Calculated properties

Within HSE, a Ge(Si) center in trigonal PdSc₆Si₂ (P31m, #157) (on 1 of 6 sublattice sites) (remark: doubtful: the cells may differ in a second way, such as a distortion that only some of them made, so their differences needn't come from the stated change) is found to have an electronic DOS in a window of about ±0.4 eV centered on the Fermi energy of 0.758 states/eV per atom.
An In(Mg) center in orthorhombic PtMg₂Ca (Pnma, #62) (on 1 of 16 sublattice sites) was studied in HSE, where its electronic DOS in a window of about ±0.4 eV centered on the Fermi energy equals 0.400 states/eV per atom.
Within r²SCAN, monoclinic Hf₃Sc₂YC₃N₃ (Cm, #8) is found to have an electronic DOS in a window of about ±0.4 eV centered on the Fermi energy of 0.102 states/eV per atom and a mixing enthalpy with respect to C2/m YSc₂Hf₃N₆ and C2/m YSc₂Hf₃C₆ of -122.2 meV/atom.
Within GGA-PBEsol, a neutral V(Ca) center (7-fold site) in hexagonal Bi₃Ca₅O₁₂ (P6̄2m, #189) (40-atom simulation cell) is found to have an electronic DOS in a window of about ±0.4 eV centered on the Fermi energy of 0.022 states/eV per atom.
Within vdW-DF3-opt1, a neutral V(W) center (next to 6 Ta and 2 W) in rhombohedral W₃Ta₂ (R3̄m, #166) (35-atom simulation cell) is found to have an electronic DOS in a window of about ±0.4 eV centered on the Fermi energy of 0.552 states/eV per atom.
Co substituting for Pt in Y8Pt3PSe4 (R-3m) (1 in 6) was studied in HSE, where its electronic DOS in a window of about ±0.4 eV centered on the Fermi energy equals 0.523 states/eV per atom.
Within r²SCAN, antifluorite OsK₂Br₆ is found to have an electronic DOS in a window of about ±0.4 eV centered on the Fermi energy of 0.392 states/eV per atom, an electron spin polarization in an energy window around EF of -99.22 % and a highest spin moment of any atom of 1.520 Bohr magnetons.
Within r²SCAN, a neutral Auᵢ center in monoclinic Sn₃Au (C2, #5) (32-atom simulation cell) is found to have an electronic DOS in a window of about ±0.4 eV centered on the Fermi energy of 0.395 states/eV per atom.
Within r2SCAN+rVV10, a Ge(Si) center in orthorhombic Ti₃SiO (Cmcm, #63) (on 1 of 6 sublattice sites) is found to have an electronic DOS in a window of about ±0.4 eV centered on the Fermi energy of 0.470 states/eV per atom.
Within LDA, trigonal ZnPt₉La₃B₂ (P3̄m1, #164) is found to have an electronic DOS in a window of about ±0.4 eV centered on the Fermi energy of 0.244 states/eV per atom.
As substituting for Se (next to 1 Mo and 2 Ti) in a sheet of TiMoSe4 (6.25% As) was studied in r²SCAN, where its electronic DOS in a window of about ±0.4 eV centered on the Fermi energy equals 0.503 states/eV per atom.
Within GGA-PBEsol, a neutral Zn(Fe) center in tetragonal AlZnFe₂ (P4/mmm, #123) (32-atom simulation cell) is found to have an electronic DOS in a window of about ±0.4 eV centered on the Fermi energy of 0.724 states/eV per atom, an electron spin polarization in an energy window around EF of -56.32 % and a highest spin moment of any atom of 2.147 Bohr magnetons.
An Al(Zn) center (site 1 of 2) in tetragonal Zn₂Rh₄TiMg (P4/mmm, #123) (on 1 of 8 sublattice sites) was studied in GGA-PBEsol, where its electronic DOS in a window of about ±0.4 eV centered on the Fermi energy equals 0.378 states/eV per atom.
Within BEEF-vdW, orthorhombic Pt₂Nb (Immm, #71) is found to have an electronic DOS in a window of about ±0.4 eV centered on the Fermi energy of 0.573 states/eV per atom.
trigonal MoSi₇C₈ (P3m1, #156) was studied in MN12-SX, where its electronic DOS in a window of about ±0.4 eV centered on the Fermi energy equals 0.076 states/eV per atom.
Within GGA-PBEsol, a neutral Nᵢ center in tetragonal SnRh₅YP₂ (P4/mmm, #123) (36-atom simulation cell) is found to have an electronic DOS in a window of about ±0.4 eV centered on the Fermi energy of 0.418 states/eV per atom.
orthorhombic ZnPd₁₄As (Amm2, #38) was studied in r2SCAN+D3(BJ), where its electronic DOS in a window of about ±0.4 eV centered on the Fermi energy equals 1.004 states/eV per atom.
Within mBEEF, Pt2CuAl (Pmmm) is found to have an electronic DOS in a window of about ±0.4 eV centered on the Fermi energy of 0.239 states/eV per atom.
Within r²SCAN, a Lu(W) center in orthorhombic AlWO₄ (Cmmm, #65) (12.5% Lu-doped) is found to have an electronic DOS in a window of about ±0.4 eV centered on the Fermi energy of 0.051 states/eV per atom.
Within r2SCAN-L, Be substituting for Sb (site 1 of 3) in hexagonal Sb2Te (P-3m1) (1 in 24) is found to have an electronic DOS in a window of about ±0.4 eV centered on the Fermi energy of 0.165 states/eV per atom.
Within r2SCAN+SOC, HfNb3CN2 (C2) is found to have an electronic DOS in a window of about ±0.4 eV centered on the Fermi energy of 0.381 states/eV per atom.
Within WC, a neutral Mn(Mo) center in cubic MnMoNbTa (F4̄3m, #216) (32-atom simulation cell) is found to have an electronic DOS in a window of about ±0.4 eV centered on the Fermi energy of 0.686 states/eV per atom.
A neutral Y(Au) center (site 2 of 3) in orthorhombic ZnAu₃Y₄ (Pmm2, #25) (32-atom simulation cell) was studied in r²SCAN, where its electronic DOS in a window of about ±0.4 eV centered on the Fermi energy equals 0.815 states/eV per atom.
Within HSE, a neutral V(Nb) center (next to 4 Mo and 4 Nb) in tetragonal MoNb₃ (P4/mmm, #123) (32-atom simulation cell) is found to have an electronic DOS in a window of about ±0.4 eV centered on the Fermi energy of 0.867 states/eV per atom.